Simulation summary

Compound  Space group  Method  Remark  Result
tetragonal ordered Cd<sub>0.2</sub>Hg<sub>0.8</sub>Se  I-4  r²SCAN  -  volume 29.4 Å³/atom
Rb4OBrI  I4mm  GGA-PBEsol  doubtful  mean electronic relative permittivity 2.952; long-wavelength refractive index (mean over directions) 1.718
trigonal ordered In<sub>0.25</sub>Al<sub>0.75</sub>Sb  P3m1  PET-OMat-S (machine-learned potential)  -  lowest optical phonon at the zone centre (negative if imaginary) 31.33 cm⁻¹
TaSi  I41md  r²SCAN  -  formation energy -0.12 eV/atom